{"compound": "gaseous Nb(iPr)Cl4", "system": "name: tetrachloro(isopropyl)niobium", "method": "ωB97M-V//ωB97X-D3(BJ)", "Nb 4d share of the extra electron's orbital in the relaxed anion [%]": 72, "Cl 3p share of the extra electron's orbital in the relaxed anion [%]": 20, "share of the extra electron's orbital in the relaxed anion that lies outside the free atoms' occupied shells [%]": 5, "root-mean-square radius of the extra electron's orbital in the relaxed anion [Å]": 1.6}
{"compound": "gaseous NbCl5(SMe2)", "system": "name: pentachloro(dimethyl sulfide)niobium", "method": "ωB97M-V//ωB97X-D3(BJ)", "Nb 4d share of the extra electron's orbital in the relaxed anion [%]": 68, "Cl 3p share of the extra electron's orbital in the relaxed anion [%]": 26, "share of the extra electron's orbital in the relaxed anion that lies outside the free atoms' occupied shells [%]": 5, "root-mean-square radius of the extra electron's orbital in the relaxed anion [Å]": 1.7}